First-principles data

ωB97M-V/SMD//B3LYP-D4 predicts that the aqueous cleavage of the Si-N bond of Si(OH)3-NHSiF3 (a cluster model of silicon nitride) by water (helped by H3PO4) (3 further explicit waters, etchant at 1 mol/L, associative path) (remark: this method missed its lab check) has an electronic energy of the reactant complex relative to the isolated reactants of -49.2 kJ/mol, an electronic energy ΔE of transition state 1 (hydrogen transfer and Si–O bond formation) referenced to the free reactants of 7.0 kJ/mol, a relative electronic energy of the first intermediate (adduct, separated reactants = 0) of -22.5 kJ/mol, an electronic energy ΔE of the second TS (transfer of H) measured from the separated reactants of -20.5 kJ/mol, an electronic energy ΔE of intermediate 2 (adduct) referenced to the free reactants of -27.8 kJ/mol and a ΔE(TS3, Si–N cleavage) relative to isolated reactants of -23.2 kJ/mol.
ωB97M-V/SMD//B3LYP-D4 gives the aqueous cleavage of the Si-C bond of Si(OH)F2-CH2SiH3 (a cluster model of SiC or SiCO) by OH⁻ with N(CH3)4⁺ (3 additional explicit water molecules, 1 M preassociated etchant, associative pathway) (remark: this method missed its lab check) an electronic energy of the reactant complex relative to the isolated reactants of -104.5 kJ/mol, an E_elec rel. to isolated reactants (TS1, Si-O formation, 2 × H transfer) of -40.8 kJ/mol, an electronic energy ΔE of the addition intermediate referenced to the free reactants of -118.9 kJ/mol, an electronic energy of TS2 (Si-C bond cleavage and H transfer) relative to the separated reactants of 21.7 kJ/mol and an electronic energy change from the isolated reactants to the product complex of -207.1 kJ/mol.
ωB97M-V/SMD//B3LYP-D4 gives the wet-etch step in which HCl in water breaks the Ge-Cl bond of Ge(OH)3-Cl (3 additional explicit water molecules, 1 M preassociated etchant, associative pathway) (remark: this method missed its lab check) an electronic energy of the reactant complex relative to the isolated reactants of -49.6 kJ/mol, a ΔE_elec of TS1 (Ge-Cl formation) vs. separated reactants of -45.0 kJ/mol, an electronic energy ΔE of the addition intermediate referenced to the free reactants of -39.4 kJ/mol, an electronic energy of the second saddle point (Ge-Cl breaking) relative to the separated-reactant asymptote of -45.8 kJ/mol and an electronic energy change from the isolated reactants to the product complex of -49.6 kJ/mol.
ωB97M-V/SMD//B3LYP-D4 predicts that NH2O⁻-induced Si–Si bond breaking in water at a Si(OH)-Si vertex of the H-passivated Si10 cage mimicking Si(111) (1 M etchant, 3 more waters treated explicitly, associative channel) (remark: this method missed its lab check) has an electronic energy of the reactant complex relative to the isolated reactants of -86.4 kJ/mol, an electronic energy ΔE of transition state 1 (hydrogen transfer and Si–O bond formation) referenced to the free reactants of -37.0 kJ/mol, a relative electronic energy of the first intermediate (adduct, separated reactants = 0) of -81.5 kJ/mol, a ΔE_elec of INT2 (bond broken, new group on the center) vs. separated reactants of -73.6 kJ/mol, a third-step (H transfer) transition-state electronic energy relative to the reactants at infinite separation of -38.4 kJ/mol and an electronic energy change from the isolated reactants to the product complex of -141.0 kJ/mol.
ωB97M-V/SMD//B3LYP-D4 predicts that the aqueous oxidation of the Ge-H bond of Ge(SiH3)3-H (a SiGe cluster model) by H2O2 with HF (microsolvated by 3 additional waters, 1 M etchant with its components preassociated, oxidation in a single step) (remark: this method missed its lab check) has an electronic energy of the reactant complex relative to the isolated reactants of -23.0 kJ/mol and an electronic energy change from the isolated reactants to the product complex of -383.5 kJ/mol.
ωB97M-V/SMD//B3LYP-D4 gives the aqueous cleavage of the Ti-O bond of Ti(OH)F2-OTi(OH)3 (a cluster model of TiO2) by F⁻ (3 further explicit waters, etchant at 1 mol/L, a path on which the metal first binds the new group) (remark: this method missed its lab check; includes the metal's uptake of water; the metal may hold too few waters; forms with a further bridge, which can be much lower, were left out) an electronic energy of the reactant complex relative to the isolated reactants of -107.9 kJ/mol, an electronic energy ΔE of transition state 1 (hydrogen transfer and Ti–F bond formation) referenced to the free reactants of -80.7 kJ/mol, a ΔE_elec of Int1 (incoming non-aqua ligand coordinated to the metal, bond not yet cleaved) relative to infinitely separated reactants of -132.3 kJ/mol, an electronic energy ΔE of the second TS (transfer of H) measured from the separated reactants of -82.4 kJ/mol, an electronic energy of the second intermediate (bond intact, new non-water ligand on the metal) relative to separated reactants of -136.3 kJ/mol and an electronic energy change from the isolated reactants to the product complex of -109.8 kJ/mol.
ωB97M-V/SMD//B3LYP-D4 gives H3O⁺-assisted Si–C bond cleavage by HF in the low-k organosilicate cluster model Si(OH)F2-CH3 in aqueous solution (3 additional explicit water molecules, 1 M preassociated etchant, associative pathway) (remark: this method missed its lab check) an electronic energy of the reactant complex relative to the isolated reactants of -31.9 kJ/mol, an electronic energy ΔE of transition state 1 (hydrogen transfer and Si–F bond formation) referenced to the free reactants of -11.0 kJ/mol, an electronic energy ΔE of the addition intermediate referenced to the free reactants of -28.2 kJ/mol, an electronic energy of the second transition state relative to the separated reactants (Si-O forms, Si-C breaks and H transfer) of 83.6 kJ/mol and an electronic energy change from the isolated reactants to the product complex of -112.5 kJ/mol.